Computed values

When Fe3Al9Si in P63/mmc is calculated with DFT (r2SCAN), the mean Bader basin volume (Fe) is 24.1 Å³, the mean Bader basin volume (Al) is 10.0 Å³ and the mean Bader basin volume (Si) is 16.2 Å³.

When Ca2AsP in P3m1 is calculated with r²SCAN+rVV10, the mean Bader basin volume (Ca) is 14.5 Å³, the mean Bader basin volume (As) is 36.1 Å³ and the mean Bader basin volume (P) is 34.7 Å³.

When Ge3Si2O(PO4)6 in P-31c is calculated with DFT (r2SCAN), the mean Bader basin volume (Ge) is 5.6 Å³, the mean Bader basin volume (Si) is 2.7 Å³, the mean Bader basin volume (P) is 2.7 Å³ and the mean Bader basin volume (O) is 15.4 Å³.

When FeRu2Ir6 in C2/m is calculated with DFT (r2SCAN), the mean Bader basin volume (Fe) is 9.5 Å³, the mean Bader basin volume (Ru) is 13.0 Å³ and the mean Bader basin volume (Ir) is 14.9 Å³.

When C24H36N2O6S2 in P-1 is calculated with r²SCAN+rVV10, the mean Bader basin volume (C) is 9.9 Å³, the mean Bader basin volume (H) is 6.1 Å³, the mean Bader basin volume (O) is 17.7 Å³, the mean Bader basin volume (N) is 12.8 Å³ and the mean Bader basin volume (S) is 5.0 Å³.

When lanthanum tungsten nitride in Amm2 is calculated with DFT (r2SCAN), the mean Bader basin volume (La) is 18.1 Å³, the mean Bader basin volume (W) is 9.8 Å³ and the mean Bader basin volume (N) is 12.7 Å³.

We ran DFT (r2SCAN) on Pt3Cu4Zn in Immm and found that its mean Bader basin volume (Pt) is 17.6 Å³, its mean Bader basin volume (Cu) is 10.7 Å³ and its mean Bader basin volume (Zn) is 10.1 Å³.

When Nb10Ga6N in P-31m is calculated with DFT (r2SCAN), the mean Bader basin volume (Nb) is 15.6 Å³, the mean Bader basin volume (Ga) is 17.5 Å³ and the mean Bader basin volume (N) is 10.6 Å³.

We ran DFT (r2SCAN) on Zr3Mn2In3 in P-62m and found that its mean Bader basin volume (Zr) is 16.7 Å³, its mean Bader basin volume (Mn) is 18.7 Å³ and its mean Bader basin volume (In) is 25.1 Å³.

When Ca2AlOsO6 in P21/c is calculated with DFT (r2SCAN), the mean Bader basin volume (Ca) is 11.0 Å³, the mean Bader basin volume (Al) is 3.2 Å³, the mean Bader basin volume (Os) is 10.5 Å³ and the mean Bader basin volume (O) is 12.0 Å³.

We ran r²SCAN+rVV10 on Tl2Pb3CeSe6 in C2/m and found that its mean Bader basin volume (Tl) is 29.2 Å³, its mean Bader basin volume (Pb) is 26.8 Å³, its mean Bader basin volume (Ce) is 20.2 Å³ and its mean Bader basin volume (Se) is 32.8 Å³.

We ran DFT (r2SCAN) on Zr3PbO in Cmcm and found that its mean Bader basin volume (Zr) is 17.4 Å³, its mean Bader basin volume (Pb) is 30.1 Å³ and its mean Bader basin volume (O) is 11.1 Å³.